LuY [P-6m2] by SCAN → electronic DOS in a window of about ±0.2 eV centered on the Fermi energy 1.591 states/eV per atom, Fermi-surface average of v_F 3.308 10⁵ m/s
GeZnO2 [P4/nmm] by GGA-PBEsol → electronic DOS in a window of about ±0.2 eV centered on the Fermi energy 0.149 states/eV per atom
NbAlN2 [P-3m1], -1.2% biaxial strain in the (0001) plane by GGA-PBEsol → electronic DOS in a window of about ±0.2 eV centered on the Fermi energy 0.245 states/eV per atom
hcp titanium, +2.4% biaxial strain in the (0001) plane by GGA-PBEsol → electronic DOS in a window of about ±0.2 eV centered on the Fermi energy 1.085 states/eV per atom, strain-induced change in total energy 10.53 meV per atom, mean in-plane normal stress in the tension-positive convention 4.675 GPa